Calculated properties

With r²SCAN, we obtain for a Zn atom (bonded to 4 O; 2.95 Å from the defect) at interstitial H (charge +1; as a hydroxyl; nearest metals Ga at 2.4 Å, Zn at 2.5 Å, Zn at 2.7 Å, Zn at 2.8 Å and Ga at 2.9 Å) in amorphous-phase InGaZnO4 (remark: such values missed their lab check; a learned potential made the glass; includes a lasting rearrangement of the glass) a quadrupole coupling C_Q of ⁶⁷Zn of -14.5 MHz and a field-gradient asymmetry η of 0.65.

With r2SCAN+rVV10, we obtain for a C atom (in C9H24N3Zr; bonded to 3 H and C; one of 3 alike) of the adsorbed product of the step O-H* + Zr(NEtMe)4 → O-Zr(NEtMe)3* + HNEtMe on α-cristobalite SiO2(101) surface with 4.9 single silanol groups per nm² (areal coverage of 0.61 per square nanometer) (remark: the product may have lower forms) a bond length C-H of 1.09 Å, a bond length C-C of 1.52 Å and a height above the adsorbate-free surface's top heavy atom of 3.3 Å.

Calculations on an In atom (neighbours O at 2.05, 2.08, 2.11, 2.17 and 2.26 Å; nearest metal Zn at 3.23 Å; 4.68 Å from the defect) at an O vacancy (charge +1; the missing O was bonded to 1 In, 1 Ga and 1 Zn; nearest metals Ga at 1.6 Å, Zn at 1.7 Å, In at 2.3 Å, Zn at 3.4 Å and In at 3.5 Å) in a-In–Ga–Zn–O with cation ratio In:Ga:Zn = 5:1:3 with HSE06 on r2SCAN geometries (remark: a learned potential made the glass; it may ionize in a larger cell; this form is never the stable one in HSE06) yield a net s spin on the atom (in its PAW sphere) of 0.004 electrons, a net p spin on the atom (in its PAW sphere) of 0.004 electrons and a net d spin on the atom (in its PAW sphere) of 0.001 electrons.

Calculations on germanium atom replacing molybdenum in a free-standing 2H-MoTe2 monolayer with rev-vdW-DF2 (remark: not checked against measurements) yield a formation energy when neutral (from diamond-structure Ge and bcc Mo) of 3.05 eV.

With r²SCAN, we obtain for heavily boron-doped β-Ga2O3 (C2/m) with dopants occupying 8.33% of the gallium sites (3.2×10²¹ atoms/cm³) (r2SCAN cell dimensions of the dopant-free crystal, periodic neutral dopants on 4-coordinate sites with O ligands, spin-orbit effects excluded) (remark: not checked against measurements) a shift of the valence band edge on doping (aligned at the host's cores) of -0.030 eV, a spectral weight kept by the valence band edge of 81 %, a share of the valence band edge on B of 0.0 %, a shift of the conduction band edge on doping (aligned at the host's cores) of 0.127 eV, a spectral weight kept by the conduction band edge of 94 % and a share of the conduction band edge on B of 1.0 %.

Calculations on the band of the bend of GeH bonded to three Ge (4 modes per cell) at the reacting site after the step GeH4(g) → GeH3* + H* (at two bonded surface atoms (bare Ge and bare Ge)) on otherwise H-covered Ge(110) (1.4 nm² cell) with GGA-PBEsol (remark: the product may have lower forms) yield a harmonic wavenumber (intensity-weighted mean) of 542 cm-1.

Calculations on an O vacancy near the interface of Al2O3 on 4H-SiC(0001) (5.9 Å into the amorphous Al2O3 from interface 1, the Si face, (0001), of 4H-SiC against Al2O3, at a site bonded to 3 Al) with r²SCAN (remark: one site in one model; shallow levels aren't counted; includes a wider rearrangement of the stack; a lower structure may be missing) yield a stable charge with the Fermi level at the VBM of 4H-SiC of 2 e and a stable charge with the Fermi level at the CBM of 4H-SiC of 0.00 e.

With rev-vdW-DF2, we obtain for the dissociation of adsorbed MoOCl4 into adsorbed MoOCl3 and Cl on Zn-precovered Mo(110) (14.3 Zn atoms per nm²) (surface cell area 1.12 nm²) (remark: this method missed its lab check on clean surfaces' barriers; DFT didn't follow the whole path) an activation barrier from the adsorbed reactant of 0.43 eV and an energy of the transition state relative to the gas-phase reactant of -2.05 eV.

Calculations on slip by 1/3[-12-10] on (10-10) in Os (space group #194) (3% compressive strain normal to the plane, including the work done against the constant normal stress) with r²SCAN (remark: not checked against measurements) yield a unstable stacking fault energy (relaxed only along the normal) of 2127 mJ/m², a fraction of the slip at the energy's maximum (relaxed only along the normal) of 0.45 and a greatest restoring stress (relaxed only along the normal) of 30.54 GPa.

Calculations on the Ru + Cd system (two neutral atoms in free space) (lowest-lying state found, classical elastic scattering, repulsive part of the interaction, vs. relative kinetic energy) with scalar-relativistic MP2 (remark: not checked against measurements) yield a momentum-transfer cross section (at 100 eV) of 5.07 Å², a momentum-transfer cross section (at 300 eV) of 3.24 Å², a momentum-transfer cross section (at 1000 eV) of 1.85 Å² and a momentum-transfer cross section (at 3000 eV) of 1.02 Å².

With ωB97M-V//PBE0-D3(BJ), we obtain for gaseous V(NMe2)4 a ground-state spin multiplicity of 2.

Calculations on a Zn atom (bonded to 5 O at 1.94 to 2.25 Å) in a-In–Ga–Zn–O with cation ratio In:Ga:Zn = 5:1:6 (defect-free, melt-quenched sample 1) with HSE06 on r2SCAN geometries (remark: such values missed their lab check; a learned potential made the glass) yield a quadrupole coupling C_Q of ⁶⁷Zn of 13.5 MHz.

Calculations on gaseous TaH2F2⁻ (singlet, anion of: difluorodihydridotantalum) with r2SCAN-D4//ωB97X-D3(BJ) (remark: a ground state's spin is unsure) yield an electronic energy of the triplet relative to the singlet of 0.07 eV.

Calculations on F trapped at a vacancy of Ta in TaN (space group #187) (F coordinated by 2 Ta and 4 N, vacancy formation energy included, F from HF releasing H2, removed Ta referenced to elemental Ta) with PBEsol on rescaled r2SCAN geometries (remark: not checked against measurements) yield a solution energy (without zero-point energy) of 4.25 eV and a solution energy (with zero-point energy from r2SCAN) of 4.23 eV.

With rev-vdW-DF2, we obtain for adsorbed SiCl3 on Si-terminated Mo5Si3(110) (remark: this method missed its lab check; some starts fell apart, so it may be short-lived) a formation energy (against HCl(g), SiH4(g) and H2(g)) of -3.56 eV.

With ωB97M-V//ωB97X-D3(BJ), we obtain for F⁺ fragment ion production via e⁻ + InF2I → InFI + F⁺ + 2e⁻ in the gas phase (remark: not checked against measurements) a thermochemical threshold energy at 0 K of 21.85 eV.

With B2GP-PLYP-D3(BJ)//ωB97X-D3(BJ), we obtain for the vapor-phase elimination of atomic H from AlH(AsH3) to give Al(AsH3) (remark: not checked against measurements; the neutral has a lower form) a bond dissociation energy at 0 K of 2.92 eV.

Calculations on hexamethyldisilazane adsorbed on amorphous Si3N4 film surface with NH2 and NH site densities of 4.3 and 4.3 nm⁻², respectively (1.16 nm² supercell) with rev-vdW-DF2//r2SCAN+rVV10 (remark: not checked against measurements; one patch of a glass that a learned potential made; the slab has a lower form) yield a molecular adsorption energy (negative if bound) of -0.74 eV.

Calculations on near-interface V_O in a HfO2/SiO2/Si(001) heterostructure (amorphous HfO2 side of the first SiO2/HfO2 boundary, interface 2, depth 3.5 Å, site coordinated to 3 Hf) with TASK (remark: one site in one model; one charge is only metastable; the glass itself may hold the carrier; the defect moves or rebonds away from this site; a lower structure may be missing; the same calculation in HSE06 missed its lab check) yield a transition level above valence band of Si (+2/0) of 1.52 eV.

Calculations on a free-standing 0.46 nm diameter [110] nanowire of PtAl (space group P213) (8 atoms per repeat, as Al4Pt4) with r²SCAN (remark: not checked against measurements; partly reconstructed from the ideal cut) yield an excess energy over the bulk crystal (0 K) of 1.588 eV/atom and an excess energy per nominal surface area (0 K) of 2.03 J/m².

Calculations on the gas-phase dissociation TiCl2(OH) → TiCl(OH) + Cl with r2SCAN-D4//ωB97X-D3(BJ) (remark: not checked against measurements) yield a bond dissociation energy at 0 K of 4.85 eV.

Calculations on the jump of one solute Ge atom into a neighboring Au vacancy in Au (space group #225) (jump vector (0, 0.5, 0.5) in fractional coordinates, jump length 2.92 Å) with r²SCAN (remark: not checked against measurements) yield an energy barrier of 0.17 eV.

Calculations on gaseous ReCl3⁻ (sextet, anion of: rhenium trichloride) with ωB97X-D3(BJ) (remark: a ground state's spin is unsure; the ion may have a lower form) yield a Hirshfeld charge on the Re atom of 0.18 e, a least positive Hirshfeld charge on one Cl atom of -0.44 e, a most positive Hirshfeld charge on one Cl atom of -0.37 e, a Hirshfeld spin population on the Re atom of 4.35, a lowest Hirshfeld spin population on one Cl atom of 0.20 and a highest Hirshfeld spin population on one Cl atom of 0.25.

With GGA-PBEsol, we obtain for the H interstitial at the coincidence interface between tetragonal MoSi2(110) and N-terminated TaN(0001) (WC structure) (one solute atom per 0.71 nm², with TaN strained 2.8% and 2.5% to fit a 4:9 surface-cell match at 0.1° rotation) (remark: the same calculation in r2SCAN missed its lab check; an idealized interface, with no sites tried inside the TaN; the fracture surfaces are metastable) a Rice-Wang change in the work of separation per solute atom (negative if embrittling) (solute on the MoSi2 fracture surface) of 0.12 eV.

With r2SCAN+rVV10, we obtain for the reaction SiH3CH3(g) → SiH2CH3* + H* (dissociative adsorption) at the two atoms of one dimer (bare Ge and bare Ge) on clean Si(001)-2×1, with its top layer of Ge (2.36 nm² cell) a zero-point correction to the activation barrier (from the adsorbed state) of -0.04 eV, a zero-point correction to the transition-state energy (relative to the separated reactants) of -0.02 eV, a zero-point correction to the adsorption energy before reaction of 0.02 eV and a zero-point correction to the reaction energy (from the separated reactants to the product) of 0.03 eV.

Calculations on the aqueous cleavage of the Y-O bond of Y(OH)2(H2O)-OSi(OH)3 (a cluster model of a silicate of Y) by H2O2 (keeping its O-O bond) (3 further explicit waters, etchant at 1 mol/L, a path on which the metal first binds the new group) with PBE0-D3(BJ)/SMD//B3LYP-D4 (remark: this method missed its lab check; the metal has fewer neighbors than in many solids, so may react far more easily than its film; the metal may hold too few waters; ωB97M-V's barriers on metals are below measured ones; forms with a further bridge, which can be much lower, were left out) yield a Gibbs energy barrier at 25 °C (largest rise from the reactants or any minimum reached first, even off the path) of 46.2 kJ/mol and a log10 of the Eyring rate per bond in s⁻¹ (25 °C, 1 mol/L of etchant) of 4.7.

With HSE, we obtain for (Sr, Mo) co-doped monoclinic ZrO2 (P21/c) with 3.12% Sr and 3.12% Mo on the cation sites (no applied stress, one SQS realization with cell contents Zr30SrMoO64) a mean static permittivity (at fixed strain) of 20.5, a lowest principal static permittivity (at fixed strain) of 16.8, a middle principal static permittivity (at fixed strain) of 21.4 and a highest principal static permittivity (at fixed strain) of 23.5.

With HSE, we obtain for (O2)_i in a-Ga2O3 (EF at the CBM, relative to O2 gas) (remark: a learned potential made the glass; not checked against measurements, and a related check on crystals missed; without dispersion) a standard deviation over sites beside voids of the formation energy (charge 0) of 0.52 eV, a standard deviation over sites beside voids of the formation energy (charge -1) of 0.55 eV and a standard deviation over sites beside voids of the formation energy (charge -2) of 0.37 eV.

With r2SCAN+rVV10, we obtain for a single Ru adatom on Ta(110) with W in a quarter of its top layer (remark: this method missed its lab check on metal adatoms; the added element's arrangement is assumed) an adsorption energy from the free atom (negative if bound) of -6.988 eV.

With r²SCAN, we obtain for CdPd5Se (space group #123) (at the r2SCAN equilibrium geometry) a mean Fermi velocity of 4.93 ×10⁵ m/s.

With r²SCAN, we obtain for AlRu (space group #221) (relaxed [111] tensile loading at a fixed hydrostatic pressure of −2 GPa, stress and strain measured from equilibrium at that pressure) (remark: not checked against measurements; run without spin, though a magnetic state lies lower at the highest stress; approximate; only a few wavevectors were tested) a true stress at the first instability (by a soft phonon) of 23.0 GPa and an engineering tensile strain at the first instability of 14.2 %.

Calculations on an inhibitor layer of bis(dimethylamino)dimethylsilane (bound by SiMe2(NMe2)2 + H* → SiC4H12N* + C2H7N) on TiN(111) surface with a full O monolayer at bulk-continuation N sites, one in three O present as O-H (1.62 nm² surface unit cell, packing density 0.6 molecules/nm²) with r2SCAN+rVV10 (remark: sensitive to the site; some protons have moved; this layer may not form) yield a fraction of the surface covered by the molecules' van der Waals spheres of 0.27, a diameter of the widest opening of 8.2 Å and a mean height of the molecules' top atoms above the surface of 3.9 Å.